With DFT-HSE06, we obtain for Hf₄IrAu (P4/mmm) a calculated energy gap of 0.00 eV.

Calculations on Fe₂Ir₅Rh₅ (P1̄) with DFT (LDA) (remark: not the ground state) yield an electronic density of states near the Fermi level (within about 0.4 eV) of 1.165 states/eV per atom, a spin polarisation in the vicinity of the Fermi level of 4.12 % and a highest spin moment of any atom of 2.234 Bohr magnetons.

With MS-PBEl, we obtain for a neutral Pt vacancy (V_Pt) (next to 4 Pt and 8 Rh) in Rh₂Pt₃ (I4/mmm) (supercell of 45 atoms, under rhodium-rich conditions) (remark: doubtful: it includes the strain energy of another functional's geometry) an energy of formation of 1.52 eV.

With DFT (LDA), we obtain for a neutral As vacancy (V_As) (next to 3 Al and 1 Ga) in GaAl₃PAs₃ (P3m1) (32 atoms per supercell) (remark: doubtful: the moment doesn't fit the electron count, so bands are partly filled on this k-mesh) a net spin magnetic moment per cell of 0.660 Bohr magnetons and a highest spin moment of any atom of 0.114 Bohr magnetons.